Computed values

compound  space group  system  functional  remark  result
monoclinic ZrGe₂SiO₈  C2, no. 5  -  PBEsol  doubtful  direction-averaged hole mass mh (harmonic mean) 3.917 m₀
ordered InTe₀.₂₅Se₀.₂₅S₀.₅  -  2D slab, -1% uniaxial strain in its plane, at right angles to a shortest lattice vector  GLLB-SC  -  computed Eg^dir 2.464 eV